Calculated properties

Crystal, Space group, System, Theory, Remark, Result
tetragonal Hf4ZrCu, P4/mmm, "scandium at the zirconium position (Sc_Zr), 1 in every 4 substituted", r²SCAN, -, length of lattice vector a 3.148 Å; c 12.47 Å; mean dopant-site bond length (CN = 12) 3.216 Å; atomic volume change ΔΩ/Ω0 0.215 %
orthorhombic MgHgSe2, Pmn2_1, -, r²SCAN, -, length of lattice vector a 4.303 Å; lattice parameter b 8.539 Å; c 6.060 Å; mass per unit volume 5.710 g/cm³; average nearest-neighbor distance 2.598 Å; mean nearest-neighbour (NN) distance of selenium for a coordination number of 4 2.626 Å
orthorhombic CuHgSeBr, Pmma, "bismuth at the mercury position (Bi_Hg) (site 2 of 2), 1 in every 8 substituted", r²SCAN, -, length of lattice vector a 10.13 Å; lattice parameter b 4.351 Å; c 9.480 Å; mean dopant-site bond length (CN = 2) 2.859 Å; atomic volume change ΔΩ/Ω0 -0.191 %
M-YTaO4, C2/c, "chromium at the yttrium position (Cr_Y), 1 in every 4 substituted", PBEsol, -, length of lattice vector a 6.866 Å; lattice parameter b 10.86 Å; c 4.973 Å; mean dopant-site bond length (CN = 8) 2.326 Å; atomic volume change ΔΩ/Ω0 -2.713 %
orthorhombic CdZn2S3, Imm2, "silver at the cadmium position (Ag_Cd), 1 in every 5 substituted", r²SCAN, -, length of lattice vector a 3.866 Å; lattice parameter b 11.73 Å; c 5.601 Å; mean dopant-site bond length (CN = 4) 2.507 Å; atomic volume change ΔΩ/Ω0 -0.755 %
Ta2Co, I4/mcm, "Ge substituting for Co, 1 in 8", r²SCAN, -, length of lattice vector a 6.121 Å; c 4.969 Å; mean dopant-site bond length (CN = 10) 2.644 Å; atomic volume change ΔΩ/Ω0 1.461 %
Mg3Y3RhPd2, P31m, -, r²SCAN, -, length of lattice vector a 7.387 Å; c 4.069 Å
orthorhombic CsB2TaO6, Pmn2_1, "sulfur at the oxygen position (S_O) (site 1 of 4), 1 in every 24 substituted", HSE06, -, length of lattice vector a 7.476 Å; lattice parameter b 4.250 Å; c 9.763 Å; mean dopant-site bond length (CN = 2) 2.445 Å; atomic volume change ΔΩ/Ω0 5.838 %
monoclinic In3NPSb, Cm, -, PBEsol, -, length of lattice vector a 6.954 Å; lattice parameter b 4.036 Å; c 10.43 Å; mass per unit volume 5.797 g/cm³; average nearest-neighbor distance 2.403 Å; mean nearest-neighbour (NN) distance of phosphorus for a coordination number of 4 2.511 Å
monoclinic Y2PtZn5, P2_1/m, "gold at the zinc position (Au_Zn) (9-fold site), 1 in every 20 substituted", r²SCAN, -, length of lattice vector a 4.119 Å; lattice parameter b 8.981 Å; c 8.284 Å; mean dopant-site bond length (CN = 9) 2.827 Å; atomic volume change ΔΩ/Ω0 0.832 %
orthorhombic La2Pt4CuSi3, C222, "ruthenium at the platinum position (Ru_Pt) (site 1 of 3), 1 in every 12 substituted", r²SCAN, -, length of lattice vector a 5.957 Å; lattice parameter b 6.142 Å; c 9.947 Å; mean dopant-site bond length (CN = 4) 2.466 Å; atomic volume change ΔΩ/Ω0 -0.421 %
tetragonal HfZr3CN3, P4mm, "tungsten at the zirconium position (W_Zr) (next to 6 N), 1 in every 12 substituted", r²SCAN, -, length of lattice vector a 3.242 Å; c 9.171 Å; mean dopant-site bond length (CN = 6) 2.300 Å; atomic volume change ΔΩ/Ω0 -1.166 %
KNa4CuO2Se, P4/mmm, "Sb substituting for Se, 1 in 4", r²SCAN, -, length of lattice vector a 4.657 Å; c 8.786 Å; mean dopant-site bond length (CN = 12) 3.315 Å; atomic volume change ΔΩ/Ω0 2.414 %
tetragonal LiAg3Cl4, I-42m, "sulfur at the chlorine position (S_Cl), 25% S doping", PBEsol, -, length of lattice vector a 5.578 Å; c 11.41 Å; mean dopant-site bond length (CN = 4) 2.364 Å; atomic volume change ΔΩ/Ω0 -7.813 %
wolframite-type NiWO4, -, "palladium at the nickel position (Pd_Ni), 25% Pd doping", HSE06, not the ground state, length of lattice vector a 4.661 Å; lattice parameter b 5.729 Å; c 4.937 Å; mean dopant-site bond length (CN = 6) 2.167 Å; atomic volume change ΔΩ/Ω0 2.684 %
tetragonal Zr4NbN4, I4/m, -, r²SCAN, -, length of lattice vector a 7.113 Å; c 4.627 Å; mass per unit volume 7.289 g/cm³; average nearest-neighbor distance 2.223 Å; smallest interatomic separation 2.221 Å
CsLiTeCl6, P312, -, r²SCAN, -, length of lattice vector a 6.655 Å; c 7.885 Å
MgHfCuZn, F-43m, -, r²SCAN, -, length of lattice vector a 6.389 Å; mass per unit volume 8.447 g/cm³; average nearest-neighbor distance 2.767 Å; smallest interatomic separation 2.767 Å
monoclinic Cd2Zn3S5, Cm, -, HSE06, -, length of lattice vector a 13.17 Å; lattice parameter b 3.947 Å; c 9.716 Å; mass per unit volume 4.388 g/cm³; average nearest-neighbor distance 2.386 Å; lattice angle β of the conventional cell 119.4 degrees
epsilon-MoO3, -, "lutetium at the molybdenum position (Lu_Mo), 1 in every 8 substituted", r²SCAN+rVV10, -, length of lattice vector a 3.936 Å; lattice parameter b 3.683 Å; c 6.865 Å; mean dopant-site bond length (CN = 4) 2.172 Å; atomic volume change ΔΩ/Ω0 -1.171 %
LaPtSi2, C2/c, -, r²SCAN, -, length of lattice vector a 4.364 Å; lattice parameter b 16.93 Å; c 4.262 Å
chalcopyrite CuInSe2, I-42d, "hafnium at the indium position (Hf_In), 1 in every 8 substituted", r²SCAN, -, length of lattice vector a 5.808 Å; c 11.72 Å; mean dopant-site bond length (CN = 4) 2.544 Å; atomic volume change ΔΩ/Ω0 0.517 %
tetragonal Cd2SnSiAs4, I-4, "lead at the tin position (Pb_Sn), 1 in every 4 substituted", r²SCAN, -, length of lattice vector a 6.040 Å; c 11.54 Å; mean dopant-site bond length (CN = 4) 2.707 Å; atomic volume change ΔΩ/Ω0 0.732 %
rhombohedral NbV3Te8, R-3m, -, r²SCAN+D3(BJ), -, length of lattice vector a 7.328 Å; c 20.70 Å; mass per unit volume 6.553 g/cm³; average nearest-neighbor distance 2.727 Å; average spacing between neighboring layers 6.901 Å
monoclinic Cu2SiS3, Cc, "V substituting for Si, 25% V", HSE06, -, length of lattice vector a 6.370 Å; c 6.353 Å; mean dopant-site bond length (CN = 4) 2.246 Å
monoclinic Ga3NPSb, Cm, -, r²SCAN, -, length of lattice vector a 12.57 Å; lattice parameter b 3.777 Å; c 5.328 Å; mass per unit volume 5.437 g/cm³; average nearest-neighbor distance 2.157 Å; lattice angle β of the conventional cell 114.8 degrees
rhombohedral In2Ga3Al3As8, R3m, -, r²SCAN, -, length of lattice vector a 4.086 Å; c 80.27 Å
tetragonal HfRh4Zn2Si, P4/mmm, "antimony at the silicon position (Sb_Si), 1 in every 4 substituted", r²SCAN, -, length of lattice vector a 4.201 Å; c 6.442 Å; mean dopant-site bond length (CN = 8) 2.639 Å; atomic volume change ΔΩ/Ω0 2.128 %
orthorhombic ScFeIn5, Pmmm, "ruthenium at the iron position (Ru_Fe), 1 in every 4 substituted", r²SCAN, -, length of lattice vector a 4.547 Å; lattice parameter b 4.547 Å; c 7.371 Å; mean dopant-site bond length (CN = 8) 2.730 Å; atomic volume change ΔΩ/Ω0 0.148 %
rhombohedral FeCu2Al4, R-3m, -, PBEsol, -, length of lattice vector a 4.082 Å; c 19.71 Å; mass per unit volume 5.095 g/cm³; average nearest-neighbor distance 2.444 Å; smallest interatomic separation 2.428 Å
Pt4NiCu4, I4/mmm, -, PBEsol, -, length of lattice vector a 8.014 Å; c 3.654 Å; mass per unit volume 15.47 g/cm³; average nearest-neighbor distance 2.602 Å; smallest interatomic separation 2.581 Å
Sc2HfIr3, P4/mmm, -, r²SCAN, -, length of lattice vector a 3.139 Å; c 10.33 Å; mass per unit volume 13.78 g/cm³; average nearest-neighbor distance 2.784 Å; smallest interatomic separation 2.783 Å